First-principles data

According to HSE06, a neutral Zr-on-Rh antisite in Zr2MoRh (space group P4/mmm) (32-atom cell, from the pure elements) (remark: doubtful: it includes the strain energy of another functional's geometry) has a defect formation energy of 2.64 eV. At the PBEsol level, the neutral Hᵢ defect in Al₃As₆GaIn₂ (space group P31m) (36-atom cell, from the pure elements) (remark: doubtful) shows a defect formation energy of 1.61 eV. At the HSE06 level, a (010)-oriented surface of CrCu₂Na₂Te₄ (space group C2/m) (4.0 Å film) shows a magnetic moment of 0.22 μB/atom. According to Stillinger-Weber (force field), Hg₃S₂Se (space group Cc) has a V/N of 26.1 Å^3/atom. At the vdW-DF-C09 level, the Hf_Ti defect (site 4 of 4) in CN₄Ti₈ (space group P4̄m2) (1 in 16) shows a density of states N(E) averaged over approximately EF ± 0.4 eV of 0.517 states/eV per atom. According to TM, Ir substituting for Pt in Pt2In3 (space group P-3m1) (1 in 12) has a density of states N(E) averaged over approximately EF ± 0.4 eV of 0.255 states/eV per atom. According to r2SCAN+SOC, the Nb_Cu defect in L12 AuCu₃ (1 in 24) has a ΔE_sub of 1.01 eV. According to r2SCAN+D4, ordered Sb₂Se₀.₅Te₂.₅ (space group P2/m) (remark: doubtful: the gap is so narrow that the bands may be inverted) has a hole conductivity effective mass (directional harmonic mean) of 0.104 m0. At the mBEEF level, Nb substituting for Sc in ScRuNiZn (space group F-43m) (1 in 8) (remark: doubtful: it includes the strain energy of another functional's geometry) shows a ΔE_sub of -0.24 eV. According to rMS-RPBEl, La₃Sn₃Y₂ (space group P6₃/mcm) has a density of states N(E) averaged over approximately EF ± 0.4 eV of 0.913 states/eV per atom. According to HSE06, the Sr_Tm defect in H₃Tm (space group P6₃/mmc) (1 in 6) (remark: doubtful: the cell isn't fully relaxed) has a density of states N(E) averaged over approximately EF ± 0.4 eV of 0.053 states/eV per atom, a spin polarisation near the Fermi level of 5.67 %, a total spin magnetic moment of the cell of 9.575 Bohr magnetons and a largest on-site spin moment of 1.957 Bohr magnetons. At the r2SCAN level, a 2D sheet of NbS₈W₃ (space group Pm) (1 layer) shows a density of states N(E) averaged over approximately EF ± 0.2 eV of 0.265 states/eV per atom.